formula  symmetry  system  functional  remark  E_f [eV atom⁻¹]  experiment
SiSbAsO7  P6_3, no. 173  -  SevenNet-0 (machine-learned potential)  -  -1.54  -
D03 Fe3Ga  Fm-3m, no. 225  -  MACE-MPA-0 (machine-learned potential)  -  -0.11  -
WSSe  R3m, no. 160  -  PBEsol+D3(BJ)-ATM  -  -0.81  -
SnS2  Fd-3m, no. 227  -  PBEsol  -  -0.43  SnS2 (berndtite, P-3m1): formation enthalpy -40 kcal/mol
C54 TiGe2  Fddd  -  PBEsol  -  -0.53  -
Ti2S2Se  P-3m1, no. 164  2D form, thickness 1 layer  PBE+D3(BJ)  -  -0.92  -
ordered NaTa0.25Nb0.75O3  Im-3m, no. 229  -  LDA  -  -2.84  -
SrPb3  Pm-3m, no. 221  -  MACE-MPA-0 (machine-learned potential)  -  -0.35  -
ordered Sc0.8In0.2N  I4/m, no. 87  -  PET-OMat-S (machine-learned potential)  -  -1.50  -
ordered K0.5Na0.5AgSe  Cm, no. 8  -  PBE  -  -0.63  -
ZrNb2Ga9  C2/m, no. 12  -  PET-OMat-S (machine-learned potential)  -  -0.34  -
YBiAlGaO6  R3, no. 146  -  PBEsol  -  -2.46  -
Y2TiAlN4  P-42m, no. 111  -  PBE  doubtful: it includes the strain energy of another functional's geometry  -1.26  -
Ba4Hf2ZrPbO12  I4/mmm, no. 139  -  PBE  -  -2.90  -
KSbSe2  P2/c, no. 13  -  rev-vdW-DF2  doubtful: it includes the strain energy of another functional's geometry  -0.68  -
In5GaPSbAs4  Cm, no. 8  -  revPBE  doubtful: it includes the strain energy of another functional's geometry  -0.23  -
ordered Hf0.5Ti0.5Sn0.5Si0.5O4  I-4m2, no. 119  -  PBEsol  -  -2.67  -
Sc6AlIn3N10  Amm2  -  PET-OMat-S (machine-learned potential)  -  -1.15  -
NaFeAs  P4/nmm, no. 129  -  PET-OMat-S (machine-learned potential)  -  -0.27  -
Ga5AlP6  Cm, no. 8  -  PET-MAD-S 1.6+D3(BJ) (machine-learned potential)  -  -0.55  -
PdTe2  Pa-3, no. 205  -  PET-OMAD-S (machine-learned potential)  -  -0.30  PdTe2 (P-3m1): formation enthalpy -75.75 kJ/mol (298.15 K, solution calorimetry)
ordered Mg0.25Cd0.75S0.25Se0.75  R3m, no. 160  -  SevenNet-l3i5 (machine-learned potential)  -  -0.78  -
ScInGa2Al4P8  Pm, no. 6  -  rSCAN  doubtful: it includes the strain energy of another functional's geometry  -0.68  -
NaLaZrTiO6  P2/m, no. 10  -  PBE  -  -3.06  -
Fe5Co4Ni  Cmmm, no. 65  -  PET-OMat-S (machine-learned potential)  -  -0.03  -
HfTaSe4  P2/m, no. 10  2D form, thickness 1 layer  PET-OMat-S (machine-learned potential)  doubtful: it includes the strain energy of another functional's geometry  -1.05  -
ordered Ga0.5In0.5P  Pm, no. 6  -  MACE-MPA-0 (machine-learned potential)  -  -0.31  -
PbTl2GeTe2  R3m, no. 160  -  LDA  -  0.03  -
orthorhombic tridymite (SiO2)  C222_1, no. 20  -  WC  doubtful: it includes the strain energy of another functional's geometry  -2.77  SiO2 (trigonal, P3121): formation enthalpy -910.86 kJ/mol (298 K)
orthorhombic CsPbBr3  Pnma, no. 62  -  LDA  doubtful: it includes the strain energy of another functional's geometry  -1.71  -
Hg6MgZnS6Se2  Cm  -  PET-MAD-S 1.6 (machine-learned potential)  -  -0.48  -
Ta2SnSe6  C2/m  -  LDA  doubtful: it includes the strain energy of another functional's geometry  -0.62  -